DFT results

PBEsol+DMFT predicts that tetragonal tantalum cobalt silicide Ta4CoSi in I422 (-1.6% axial strain in the [110] direction) has a largest lasting moment of a d shell in the paramagnet of 0.149 μB, a largest instantaneous moment of a d shell of 1.466 μB and a mass enhancement of the quasiparticles of 1.063.